Calculated properties

1. clean (111) surface of iridium, band of the skeletal bend at CH bonded to two C and Ir (mixed with the antisymmetric Ir-C stretch of CH bonded to two C and Ir; the 3rd highest in wavenumber of 4 such; one mode per cell) at the reacting site after the step RuCp2 → Ru(C5H5)* + C5H5*, cell area 1.0 nm²: r²SCAN+rVV10 (remark: the product may have lower forms) contrib. of named motion to band 78 %
2. the gas-phase insertion Mo((CH3)3CN)2Cl2 + SiCl2 → Mo((CH3)3CN)2(SiCl3)Cl: ωB97M-V//ωB97X-D3(BJ) (remark: this method missed its lab check on transition metals' reaction enthalpies) molar reaction enthalpy ΔrH at T = 298 K -155.8 kJ mol⁻¹, reaction Gibbs free energy (T = 100 °C, p = 1 bar) -86.6 kJ mol⁻¹, reaction Gibbs free energy (T = 200 °C, p = 1 bar) -67.1 kJ mol⁻¹, reaction Gibbs free energy (T = 300 °C, p = 1 bar) -47.7 kJ mol⁻¹, reaction Gibbs free energy (T = 400 °C, p = 1 bar) -28.3 kJ mol⁻¹
3. CH₃CH₂CH₃ adsorbed on Al-terminated D023-ZrAl₃(110): rev-vdW-DF2 (remark: this method missed its lab check) adsorption energy (negative values indicate binding) -0.29 eV, formation energy ΔEf with respect to gaseous CH₄ and H₂ 1.04 eV
4. interstitial H in amorphous In-Sn oxide (In:Sn = 5:1), mean over sites: hybrid DFT (HSE06) (remark: a learned potential made the glass; probably too shallow; leaves out levels buried in the valence band, so may be too shallow) occupied H single-particle level referenced to the conduction band edge, charge -1 -1.46 eV
5. O vacancy near the interface of HfO₂ on SiO₂ on Si(110), 0.4 Å into the amorphous SiO2 from interface 3, the second interface of SiO2 with HfO2, total charge 0, reaction: Si-Si + H2 → Si-H + H-Si: DFT (r2SCAN) (remark: one path at one site in one model; not checked against measurements) reverse energy barrier 2.44 eV
6. the gas-phase dissociative ionization e⁻ + YCl3(NCMe) → YCl3 + MeCN⁺ + 2 e⁻, NCMe: acetonitrile: CCSD(T)//ωB97X-D3(BJ) (remark: not checked against measurements) thermochemical threshold at 0 K 13.51 eV
7. clean (111) surface of copper, Co atom (bonded to 4 C, and to 3 Cu of the surface; one of 2 alike) of intact adsorbed dicobalt hexacarbonyl tert-butylacetylene, θ = 0.67 nm⁻²: PBEsol ΔSCF on r²SCAN+rVV10 geometries (remark: not checked against measurements; partly dissociated, with a bond stretched by over 18%; less sure for a transition metal in a compound) core-level Co 2p3/2 binding-energy shift (relative to Co bonded to 5 C and Co in gaseous CCTBA, after adding the adsorbate-free surface's work function) -2.52 eV
8. WN (Pm-3m), interstitial Ge: DFT (r2SCAN) (remark: not checked against measurements) heat of solution of Ge from bulk germanium 2.61 eV
9. substitutional Mg on Si sites at the WSi₂(110)/TiN(111) interface (tetragonal WSi₂, Ti-terminated TiN), areal solute density 1/0.71 nm⁻², commensurate 4:9 surface cells, θ = 0.2°, ε(TiN) = 1.2%, 0.4%: RPBE (remark: the same calculation in r2SCAN missed its lab check; an idealized interface, with no sites tried inside the TiN; the conductor would break within itself first) ΔW_sep per solute atom (Rice-Wang), solute on the WSi₂ fracture surface, negative for embrittlement -1.00 eV
10. Ga₂O₃ with an amorphous structure, O atom (bonded to 3 Ga; 2.81 Å from the defect) at an O vacancy holding one H (charge +1; as H on metal; the missing O was bonded to 3 Ga; nearest metals Ga at 1.9 Å, Ga at 1.9 Å, Ga at 2.2 Å, Ga at 3.2 Å and Ga at 3.4 Å): HSE06 on r²SCAN geometries (remark: such values missed their lab check; a learned potential made the glass) nuclear quadrupole coupling constant C_Q of ¹⁷O 5.32 MHz
11. reactant complex of the gas-phase oxidative addition Rh(EtCp)(CO) + CH3OH → RhH(CH3O)(EtCp)(CO), in the singlet electronic state: r²SCAN-D4//ωB97X-D3(BJ) (remark: not checked against measurements) enthalpy change from the free reactants at 298 K -86.1 kJ mol⁻¹
12. the reaction SiH3N(CH3)2* → N(CH3)2* + SiH3* on Si-terminated tetragonal MoSi2(112) precovered with 6.5 Br per nm², 1.24 nm² cell: harmonic transition-state theory on optB88-vdW//rev-vdW-DF2 (remark: the same calculation in rev-vdW-DF2 missed its lab check on clean surfaces' barriers; the surface itself rearranges; the layer rearranges into a higher form than its reference, and a lower one may exist; the layer has a lower arrangement that the search missed; the barrier may be too high, as the path starts above the reactants' lowest state; may be too fast, as any rise to the separated fragments isn't counted) base-10 logarithm of the forward reaction rate constant in s⁻¹ at 200 °C -6.0, base-10 logarithm of the forward reaction rate constant in s⁻¹ at 300 °C -2.8, base-10 logarithm of the forward reaction rate constant in s⁻¹ at 400 °C -0.5
13. hydrogen interstitial (H_i) in amorphous Ga-Zn oxide with Ga:Zn = 2:1, sample #8, 168 atoms: DD-PBE0 + transition-state theory with r²SCAN prefactors (remark: a learned potential made the glass; the activation energy is too high, to judge by measurements) log10 of the defect diffusion coefficient in cm²/s for charge state +1 at 200 °C -14.6, log10 of the defect diffusion coefficient in cm²/s for charge state +1 at 300 °C -12.3, log10 of the defect diffusion coefficient in cm²/s for charge state +1 at 400 °C -10.7
14. N-modified Mo(110) (4.8 N nm⁻² added to the bare surface), recoil ejection of MoN from the surface, single trajectory, E_recoil = 10.92 eV, whole-group kick of MoN (shared ligands counted) outward along the normal, 10 Mo-Mo + 1 Mo-N + 2 N-Mo anchoring bonds, Mo depth 0.94 Å below the highest atom, 0.84 nm² cell at 0 K, departing fragment = kicked atoms + attached ligands − anything broken off: r²SCAN molecular dynamics out-of-plane kinetic energy of the departing fragment at 143.53 fs 1.12 eV, out-of-plane kinetic energy of the departing fragment at 191.17 fs 0.45 eV
15. cubic ZnS (F4̄3m, No. 216), Li substituting for Zn at the S core of a 30° Shockley partial, Burgers vector 1/6⟨112⟩, line along ⟨110⟩, glide plane (111), core structure: glide set, unreconstructed, one defect per 15.2 Å of line: HSE06 on r²SCAN geometries (remark: not checked against measurements) thermodynamically stable defect charge state at the core, midgap Fermi level 1 e, lowest-formation-energy charge state in the bulk crystal, EF at midgap -1 e
16. orthorhombic Ni₂Si (Pnma, No. 62), titanium dopant on a nickel site, most favorable crystallographically distinct site: RPBE on r²SCAN geometries (remark: not checked against measurements) dissolution energy of Ti with elemental bulk Ti and Ni as reference states 0.19 eV
17. SiH₂I₂* on CsCl-structured RuSi(110), Ru/Si-terminated, precovered with 12.3 F nm⁻², surface cell area 0.97 nm²: RPBE//rev-vdW-DF2 (remark: the same calculation in rev-vdW-DF2 missed its lab check on clean surfaces; the surface itself rearranges; the layer rearranges into a lower form than its reference; an adsorbed state may be short-lived; it may split as it lands; the layer has a lower arrangement that the search missed; may include a further rebuilding of the surface) adsorption energy (negative values indicate binding) 0.65 eV
18. reaction of TiCl₃I with HI to form TiCl₂I₂ and HCl in the gas phase: r²SCAN-D4//ωB97X-D3(BJ) (remark: the same calculation in ωB97M-V missed its lab check on transition metals' reaction enthalpies) molar reaction enthalpy ΔrH at T = 298 K 11.3 kJ mol⁻¹
19. hexagonal SiC (P6₃mc, No. 186), polytype 6H, tensile axis [0001], other σij = 0: DFT (r2SCAN) (remark: not checked against measurements) engineering strain corresponding to the ideal tensile strength 15 %
20. AlAs (F-43m), In on Al's site at the As core of the 30° Shockley partial, Burgers vector 1/6⟨112⟩, line along ⟨110⟩, glide plane (111), core structure: glide set, with its core atoms paired along the line, one defect per 16.1 Å of line: HSE06 on r²SCAN geometries (remark: the same calculation in r2SCAN missed its lab check in Si) segregation energy to the dislocation with EF at VBM + 0.68 eV, sign chosen so that positive means attraction 0.19 eV, segregation energy to the dislocation with EF at VBM + 1.34 eV, sign chosen so that positive means attraction 0.21 eV
21. one C atom on free-standing monolayer h-BN with a vacancy cluster of one B and its three nearest neighbours: r²SCAN+rVV10 (remark: not checked against measurements; roughly relaxed, and needn't be a minimum or a saddle) total energy referenced to the isolated atom, held at the widest channel's constriction -0.25 eV
22. α-cristobalite SiO2(101) with 4.9 single silanols per nm², band of the Si-O stretch of OH bonded to Si (mixed with the motion of the slab's own bonds; bend of OH bonded to Si; the higher in wavenumber of 2 such; 2 modes per cell) at the reacting site after the step O-MoCl4* + N2H4 → O-MoCl3(NHNH2)* + HCl (earlier: MoCl5 binds at O-H and loses Cl as HCl), 1.6 nm² cell: r²SCAN+rVV10 (remark: not checked against measurements; the product may have lower forms) infrared intensity I⊥ (per cell, field perpendicular to the surface plane) 150 km/mol
23. Si, zinc substitutional adjacent to a chromium interstitial, charge 0, spin 2, about Cs symmetry, nucleus: Cr with 1 Zn at 2.45 Å and 9 Si at 2.54 to 2.84 Å, part of the defect and with the most spin: hybrid DFT (HSE06) (remark: transition-metal guests' couplings missed their lab check; the orbital term is left out, and may be large) smallest-magnitude principal value of the ⁵³Cr hyperfine tensor 10.4 MHz, intermediate-magnitude principal value of the ⁵³Cr hyperfine tensor 18.6 MHz, strongest principal component of the chromium-53 hyperfine interaction 19.2 MHz, core-polarization contribution to the ⁵³Cr isotropic hyperfine constant 49.8 MHz
24. surface step Al(C₂H₅)₃Cl* → Al(C₂H₅)₂Cl* + C₂H₅* on aluminum/copper-terminated θ-CuAl₂(101): rev-vdW-DF2 (remark: this method missed its lab check; an earlier saddle may be higher; only an estimate, as no saddle converged) energy barrier for the surface reaction from the adsorbed initial state 0.17 eV
25. the gas-phase protolysis Ti(CH3)2Cp2 + CH3OH → Ti(CH3O)(CH3)2Cp + CpH: PBE0-D3(BJ)//ωB97X-D3(BJ) (remark: the same calculation in ωB97M-V missed its lab check on activation energies; part of the path wasn't followed, so the barrier may be higher) H(TS) − H(separated reactants) at 298 K on the singlet (S = 0) surface 70.4 kJ mol⁻¹
26. wurtzite GaN (P63mc), Au on Ga's site, charge -2, no free-carrier scattering, 1e20 defects/cm³: PBEsol (partly with r²SCAN force constants) + T-matrix and Boltzmann transport (remark: the same calculation in r2SCAN missed its lab check on dopants that give free carriers; the defect's scattering is probably a little low; from a small supercell, whose images affect the defect strongly; rough, as an atom is too loosely held to be harmonic) in-plane (⊥ c) lattice thermal conductivity at room temperature 65.7 W/mK, κL ∥ c at room temperature 66.4 W/mK
27. MoO₂(ads) → MoO(ads) + O(ads) on Si-terminated Mo₅Si₃(110): RPBE//rev-vdW-DF2 (remark: this method puts whole depositions too far uphill) ΔEr (each adsorbed species calculated separately) -0.27 eV
28. amorphous InGaZnO4 with 6.9 OH per nm², reaction O-H* + GaEt3 → O-GaEt2* + C2H6 (first ligand exchange), 1.16 nm² cell: transition-state theory on rev-vdW-DF2//r²SCAN+rVV10 (remark: r2SCAN+rVV10 missed its lab check on barriers; one patch of a glass that a learned potential made) decadic logarithm of the unimolecular rate constant (s⁻¹) for reaction of the adsorbed complex at 100 °C 7.3, decadic logarithm of the unimolecular rate constant (s⁻¹) for reaction of the adsorbed complex at 200 °C 8.4, decadic logarithm of the unimolecular rate constant (s⁻¹) for reaction of the adsorbed complex at 300 °C 9.1, decadic logarithm of the unimolecular rate constant (s⁻¹) for reaction of the adsorbed complex at 400 °C 9.6
29. Pd(111) with adsorbed SiH₃(NiPr₂) and no other surface species or termination layer, coverage 0.95 per nm², reacted: split into SiC6H14N (on Pd) and 3 × H (on Pd), 3 Si-H bonds opened: vdW-DF2 (remark: the same calculation in r2SCAN+rVV10 missed its lab check; other products may be lower) reactive adsorption energy relative to the gas-phase molecule (negative = exothermic) -2.61 eV
30. rutile (TiO₂), aluminum dopant on a titanium site adjacent to a fluorine dopant on an oxygen site, charge -1, spin 1/2, about C1 symmetry, nucleus: O with 3 Ti at 1.88 to 2.03 Å, 2.03 Å from the atom with the most spin, mean of 2 alike: hybrid DFT (HSE06) isotropic hyperfine parameter a for ¹⁷O 5.93 MHz, A_dip(¹⁷O) (A∥ = A_iso + 2A_dip) -2.62 MHz, eQV_zz/h at the ¹⁷O nucleus 1.34 MHz, quadrupole asymmetry parameter 0.88, net spin within the atom's Voronoi cell 0.015 electrons, s-orbital spin population in the atom's PAW sphere -0.001 electrons
31. 3C-SiC (F-43m) containing 1.8×10²¹ cm⁻³ of substitutional In_C (3.7% of the C sublattice), periodic charge-neutral doping, pristine r2SCAN lattice constants, SOC not included: HSE06 on r²SCAN geometries (remark: not checked against measurements; dopant states pin the Fermi level, so the carrier count is an estimate) calculated second-lowest majority-spin in-gap impurity band, mean energy above the VBM 1.90 eV, calculated second-lowest majority-spin gap impurity band minimum relative to the VBM 1.50 eV, calculated top edge of the second-lowest spin-majority impurity band in the band gap relative to the valence band maximum 2.20 eV, filling of the second-lowest majority-spin impurity band in the gap 100 %
32. substitutional Si replacing a single Ti atom 5.1 Å below the TiSi(210) surface with mixed Si/Ti termination, axis convention b < c < a: RPBE on rescaled rev-vdW-DF2 geometries (remark: the same calculation in rev-vdW-DF2 missed its lab check on pure metals) formation energy of substitutional Si on the Ti site (referenced to the elemental solids) 3.81 eV